DFT results

When Mg8Ag6In (space group R-3, No. 148) is calculated with r²SCAN, the mean Bader basin volume (Mg) is 8.2 Å³, the mean Bader basin volume (Ag) is 37.3 Å³ and the mean Bader basin volume (In) is 24.9 Å³. When C12H9BrN2O (space group P-1, No. 2) is calculated with r2SCAN+rVV10, the mean Bader basin volume (C) is 9.9 Å³, the mean Bader basin volume (H) is 5.9 Å³, the mean Bader basin volume (O) is 17.0 Å³, the mean Bader basin volume (N) is 14.0 Å³ and the mean Bader basin volume (Br) is 37.5 Å³. When MgFe3Ru3P4 (space group P-6m2, No. 187) is calculated with r²SCAN, the mean Bader basin volume (Mg) is 5.6 Å³, the mean Bader basin volume (Fe) is 11.0 Å³, the mean Bader basin volume (Ru) is 14.0 Å³ and the mean Bader basin volume (P) is 15.2 Å³. We ran r²SCAN on Mg4MnTa3N8 (space group R-3m) and found that its mean Bader basin volume (Mg) is 4.7 Å³, its mean Bader basin volume (Mn) is 8.7 Å³, its mean Bader basin volume (Ta) is 9.9 Å³ and its mean Bader basin volume (N) is 13.7 Å³.